First-principles data

We ran HSE06@PBE on a zincblende gallium monoarsenide(110) slab (6.1 Å film) and found that its calculated direct gap Eg,dir is 1.547 eV. Measurements on bulk GaAs (F-43m) find a band gap of 1.42 eV (300 K, bulk).